With PET-OMat-S (machine-learned potential), we obtain for monoclinic CdSn2HgSe4 (P2/m, monoclinic) a compression modulus of 51 GPa. Calculations on rambergite (manganese sulfide) (under 3 GPa pressure) with PBEsol+DMFT (remark: not the ground state) yield a calculated band gap Eg of 1.1 eV. Calculations on trigonal Pb3Cd3SSe5 (P3m1, trigonal) with DFT-r2SCAN yield a directionally averaged hole effective mass (harmonic mean) of 0.482 m₀. With SevenNet-0 (machine-learned potential), we obtain for rhombohedral cadmium aluminate (R3m, rhombohedral) a frequency of the lowest Γ-point optical mode (negative values denote imaginary frequencies) of -35.34 cm⁻¹. With OFR2, we obtain for Ti3Fe3CN5 (P3m1) (on the lattice of Ti3Al3CN5) a net magnetization of 0.5 μB per atom. Calculations on monoclinic Rb2KNaCu2Sb2 (Pm, monoclinic) with DFT-HSE06 yield a formation energy from the elements of -0.4 eV/atom. Calculations on monoclinic KTlGe2H6 (Pm, monoclinic) with PET-OMat-S (machine-learned potential) yield a volume per atom of 18 Å³ per atom. With DFT-r2SCAN, we obtain for Ti3Re8Al (P3m1) (+3% biaxial strain in the (0001) plane, other dimensions held) an energy difference ΔE with respect to the unstrained lattice of 50.29 meV atom⁻¹ and an average in-plane stress (σxx + σyy)/2 (tensile > 0) of 15.80 GPa.